Simulation summary

Q: What does PBE0 give for F on O's site next to a vacancy of Sn in rutile SnO2 (P42/mnm) (remark: the host may rearrange around F_O–v_Sn(0); F_O–v_Sn can rearrange into a lower defect)?
A: The (2-/0) thermodynamic transition level above the valence band edge is 2.34 eV.

Task: estimate the r2SCAN with HSE06 band edges result for a Ga(i) center in Ca3Ga2P4 (C2/c).
Answer: (2+/3+) thermodynamic transition level above the valence band edge 0.33 eV, (2+/3+) thermodynamic transition level below the conduction band edge 1.36 eV, (1+/2+) thermodynamic transition level above the valence band edge 0.44 eV and (1+/2+) thermodynamic transition level below the conduction band edge 1.25 eV

Task: estimate the HSE06 hybrid DFT result for a V(Mg) center in Ba4MgSi2N6 (Fddd).
Answer: (1-/0) thermodynamic transition level above the valence band edge 0.71 eV, (1-/0) thermodynamic transition level below the conduction band edge 1.85 eV, (2-/1-) thermodynamic transition level above the valence band edge 0.96 eV and (2-/1-) thermodynamic transition level below the conduction band edge 1.59 eV

Q: What does HSE06 hybrid DFT give for a Li(Zn) center in BaZn2(PO4)2 (P21/c) (on the 4e position, fractional coordinates 0.43, 0.07, 0.71) (remark: further charges may be stable)?
A: The (1-/0) thermodynamic transition level above the valence band edge is 1.03 eV and the (1-/0) thermodynamic transition level below the conduction band edge is 5.09 eV.

Task: estimate the r2SCAN+rVV10 with HSE06 band edges result for a N(Se) center in TeSe2 (R-3m).
Answer: (1-/3+) thermodynamic transition level above the valence band edge 0.12 eV and (1-/3+) thermodynamic transition level below the conduction band edge 0.29 eV

Q: What does r2SCAN with HSE06 band edges give for a N(Se) center in Tb3CuSiSe7 (P63) (6c site (0.1, 0.58, 0.74)) (remark: further charges may be stable; 4f levels left out)?
A: The (1-/0) thermodynamic transition level above the valence band edge is 0.35 eV and the (1-/0) thermodynamic transition level below the conduction band edge is 2.00 eV.

Task: estimate the HSE06 hybrid DFT result for a V(N) center in ordered Sc0.5Al0.5N (Pmc21) (on the 2a site, fractional coordinates 0, 0.18, 0.56).
Answer: (2+/3+) thermodynamic transition level above the valence band edge 0.76 eV, (2+/3+) thermodynamic transition level below the conduction band edge 3.47 eV, (1+/2+) thermodynamic transition level above the valence band edge 1.30 eV, (1+/2+) thermodynamic transition level below the conduction band edge 2.92 eV, (0/1+) thermodynamic transition level above the valence band edge 2.87 eV and (0/1+) thermodynamic transition level below the conduction band edge 1.36 eV

Q: What does r2SCAN meta-GGA give for Al on Zn's site next to N on O's site in InGaZnO4 (P2/m) (an ordered alloy) (remark: Al_Zn–N_O(+5) has rearranged away from the named sites; Al_Zn–N_O(+5) may not be converged; the host may rearrange around Al_Zn–N_O(+5))?
A: The (1+/5+) thermodynamic transition level above the valence band edge is -0.50 eV.

Task: estimate the r2SCAN with HSE06 band edges result for a V(Zr) center in Sr2Zr3O8 (C2/m) (4h position, fractional coordinates 0, 0.26, 0.5) (remark: further charges may be stable).
Answer: (2-/1-) thermodynamic transition level above the valence band edge 2.14 eV, (2-/1-) thermodynamic transition level below the conduction band edge 3.37 eV, (4-/2-) thermodynamic transition level above the valence band edge 2.39 eV and (4-/2-) thermodynamic transition level below the conduction band edge 3.12 eV

Task: estimate the HSE06 hybrid DFT result for a C(O) center in two-layer pseudowollastonite (CaSiO3) (at (0.11, 0.31, 0.75), Wyckoff 8f) (remark: further charges may be stable).
Answer: (1-/0) thermodynamic transition level above the valence band edge 4.12 eV, (1-/0) thermodynamic transition level below the conduction band edge 2.42 eV, (2-/1-) thermodynamic transition level above the valence band edge 4.59 eV and (2-/1-) thermodynamic transition level below the conduction band edge 1.95 eV

Task: estimate the r2SCAN with HSE06 band edges result for a Fe(Y) center in Y2S3 (Pnma) (4c site (0.01, 0.25, 0.19)).
Answer: (0/2+) thermodynamic transition level above the valence band edge 0.24 eV, (0/2+) thermodynamic transition level below the conduction band edge 1.22 eV, (1-/0) thermodynamic transition level above the valence band edge 0.95 eV and (1-/0) thermodynamic transition level below the conduction band edge 0.50 eV

Task: estimate the r2SCAN with HSE06 band edges result for a V(F) center in Mg2NF (I41/amd).
Answer: (0/1+) thermodynamic transition level above the valence band edge 2.29 eV, (0/1+) thermodynamic transition level below the conduction band edge 1.31 eV, (1-/0) thermodynamic transition level above the valence band edge 3.17 eV and (1-/0) thermodynamic transition level below the conduction band edge 0.43 eV

Task: estimate the PBE0 result for the (V(O) + N(O)) complex in monoclinic ZrO2 (remark: at or just beyond a band edge in HSE06).
Answer: (2-/1-) thermodynamic transition level above the valence band edge 5.62 eV and (2-/1-) thermodynamic transition level below the conduction band edge 0.35 eV

Task: estimate the r2SCAN meta-GGA result for the (Si(Hf) + Mg(Hf)) complex in ordered Hf0.5Zr0.5O2 (Pc) (modeled as an ordered alloy) (remark: the host may rearrange around Mg_Hf–Si_Hf(+1); a lower state of Mg_Hf–Si_Hf(+1) may be missing; the host may rearrange around Mg_Hf–Si_Hf(0)).
Answer: (0/1+) thermodynamic transition level above the valence band edge 0.10 eV

Q: What does HSE06 hybrid DFT give for a Li(Ca) center in zircon-type CaCrO4 (remark: further charges may be stable)?
A: The (1-/0) thermodynamic transition level above the valence band edge is 0.76 eV and the (1-/0) thermodynamic transition level below the conduction band edge is 2.94 eV.

Task: estimate the r2SCAN+rVV10 with HSE06 band edges result for a N(Se) center in Cu2MoSe4 (P-42m).
Answer: (1-/0) thermodynamic transition level above the valence band edge 0.61 eV and (1-/0) thermodynamic transition level below the conduction band edge 0.75 eV